Simulation summary

formula & symmetry & case & method & remark & result \\
\hline
amorphous In-Ga oxide (In:Ga = 3:1) & - & H atom (neighbours In at 1.84 Å (which has 6 O), In at 2.00 Å (5 O); nearest O at 2.33 and 2.49 Å) at interstitial H (charge -1; as H on metal; nearest metals In at 1.8 Å, In at 2.0 Å, Ga at 2.8 Å, In at 3.0 Å and Ga at 3.7 Å) & HSE06 on r2SCAN geometries & such values missed their lab check, which had only other elements; a learned potential made the glass; usually not the lowest form at this charge & C_Q(²H) 0.049 MHz; quadrupolar asymmetry parameter η_Q 0.46 \\
otherwise H-terminated Si0.75Ge0.25(001)-(2×1), coherently strained to Si (−1.0% strain) & - & reaction Ge2H6(g) → GeH3* + GeH3* (dissociative adsorption) at the two atoms of one dimer (bare Si and bare Si), 2.36 nm² supercell & r2SCAN+rVV10 & one random arrangement of the alloy & ZPE shift of the initial-state adsorption energy (before reaction) 0.01 eV; ZPE contribution to the overall reaction energy, from the separated reactants to the product 0.03 eV \\
the reaction Ir(EtCp)(chd)* → Ir(EtCp)* + chd* on Ir(111) & - & chd: 1,3-cyclohexadiene & RPBE//rev-vdW-DF2 & this method puts whole depositions too far uphill & surface reaction energy ΔE, each adsorbate in its own cell -2.37 eV \\
Al3YN4 & Cm, no. 8 & P on the Al site, alloy with ordered site occupancy, 2a crystallographic site with 4 adjacent nitrogen atoms, 1.96 Å away on average, μ_i set to the energy per atom of each pure element & r2SCAN with HSE06 band edges & not checked against measurements & formation energy with the Fermi level at midgap 1.98 eV; q minimizing the formation energy E_f(q) at E_F = E_g/2 above the VBM 2 e \\
the reaction cyclo[CCHCHCHCH]* + O* → cyclo[CCCHCHCH]* + OH* on Ru(10-11) & - & - & optB88-vdW//rev-vdW-DF2 & not checked against measurements & surface reaction energy ΔE, each adsorbate in its own cell 0.48 eV \\
the gas-phase reaction InH3 + HF → InH2F + H2 & - & - & transition-state theory on CCSD(T)//PBE0-D3(BJ) & not checked against measurements; the barrier from the reactants' complex may be much higher & log10 of the pseudo-first-order rate constant in s⁻¹ at 100 Pa of co-reactant and 200 °C 1.5; log10 of the pseudo-first-order rate constant in s⁻¹ at 100 Pa of co-reactant and 300 °C 1.9; log10 of the pseudo-first-order rate constant in s⁻¹ at 100 Pa of co-reactant and 400 °C 2.2 \\
a regular Si-O bond near the interface of HfO2/SiO2 on Si(001) & - & 1.7 Å into the amorphous SiO2 from interface 1, the upper (001) face of Si against SiO2, total charge 0, reaction: among the atoms of Si-O + H2O, a step that breaks Hf-O and O-H and forms O-H and Si-O & r2SCAN+rVV10 & one path at one site in one model; a more direct path may be much lower; not checked against measurements & ΔE‡ (forward) 3.01 eV; E_a,rev 0.63 eV \\
SiHF3* on Co/Si-terminated CoSi(100) & - & - & rev-vdW-DF2 & this method missed its lab check on binding energies & harmonic-oscillator adsorption free energy at 10 Pa, 200 °C 0.02 eV; harmonic-oscillator adsorption free energy at 10 Pa, 300 °C 0.26 eV; harmonic-oscillator adsorption free energy at 10 Pa, 400 °C 0.50 eV \\
breakup of surface-bound Ti(CH3)Cl3 into surface-bound Ti(CH3)Cl2 and Cl fragments on (021)-oriented, Si-terminated C49 TiSi2 (crystal axes chosen so that a < c < b) & - & - & optB88-vdW//rev-vdW-DF2 & the same calculation in rev-vdW-DF2 missed its lab check; DFT didn't follow the whole path & E_a from the adsorbed reactant 0.14 eV; transition-state energy relative to the gas-phase reactant -0.43 eV \\
a free-standing (-101) film of 8 cation layers cut from monoclinic (P21/c) ZrO2 & - & with 3 HF taken up on each face per 35 Å² cell & one-shot HSE06 on r2SCAN+rVV10 orbitals and geometries & not checked against measurements; sensitive to the arrangement of H & ionisation potential shift relative to the clean slab (measured from the bulk valence band maximum, averaged over the two faces) 1.30 eV \\
a-InGaZnO4 (low density, 5.24 g/cc) & - & In atom (bonded to 5 O; 3.95 Å from the defect) at an O vacancy (charge +2; the missing O was bonded to 2 In and 2 Zn; nearest metals Zn at 2.3 Å, In at 2.5 Å, Zn at 3.1 Å, Ga at 3.3 Å and In at 3.3 Å) & DFT-r2SCAN & such values missed their lab check, which had only other elements; a learned potential made the glass; the sign means little, as η is near 1 & ¹¹⁵In quadrupole coupling C_Q (eQV_zz/h) 222 MHz; quadrupolar asymmetry parameter η_Q 0.97 \\
zinc-blende Si0.5Ge0.5 & - & Mn on the Si site, alloy with ordered site occupancies, energetically preferred defect structure taken separately for each charge & DFT-HSE06 & not checked against measurements & relaxation volume at charge -1, Fermi level at the top of the valence band 7.5 Å^3; V_rel (q = -1, E_F = CBM) 10.3 Å^3; strain derivative of the defect formation energy, dE_f/dε, for biaxial tension in the (001) plane, q = -1, E_F at the VBM -51 meV/%; dE_f/dε for uniaxial stress ∥ [110] (ε > 0 in tension, q = -1, E_F = E_VBM, min. over orientations) -53 meV/%; formation energy change per unit tensile strain under [110] uniaxial stress, highest value over orientations, q = -1, E_F at the valence band maximum 4 meV/% \\